When a Cu-on-Hg substitution (next to 1 Cl and 1 P) in Hg2PCl2 (C2/m, #12) (1 of 12 replaced) is calculated with r2SCAN+D4, the net spin moment of the cell is 1 μB and the largest spin moment on one atom is 0.495 μB. When a Ca-on-Mg substitution (site 1 of 2) in Mg3VO4 (Cmmm, #65) (1 of 12 replaced) is calculated with DFT-PBEsol, the net spin moment of the cell is 0.000 μB and the largest spin moment on one atom is 2.151 μB.